Computed values

| crystal | case | functional | remark | log10 of the forward rate constant in s⁻¹ (200 °C) | log10 of the forward rate constant in s⁻¹ (300 °C) | log10 of the forward rate constant in s⁻¹ (400 °C) | log10 of the backward rate constant in s⁻¹ (300 °C, per site at unit coverages) |
|---|---|---|---|---|---|---|---|
| the reaction CH3OH* → CH2OH* + H* on Ru(10-15) precovered with 0.6 cymene per nm² | 1.69 nm² cell, cymene: p-cymene | harmonic transition-state theory on optB88-vdW//rev-vdW-DF2 | the same calculation in rev-vdW-DF2 missed its lab check on clean surfaces' barriers; the search may have missed a lower arrangement of the layer | 8.3 | 8.9 | 9.4 | 3.9 |